Computed values

## La6GeTe5 (C2/m), substitutional Br on the Te site (Br_Te) (site 3 of 3), 1/15 substitution
GGA-PBEsol results
DOS near EF (about ±0.4 eV): 0.587 states/eV per atom

## strontium magnesium palladium silicide Sr2MgPd4Si3 (P-4m2), neutral Si antisite on the Pd site (Si_Pd) (site 1 of 3), 40-atom supercell
GGA-PBEsol results
DOS near EF (about ±0.4 eV): 0.474 states/eV per atom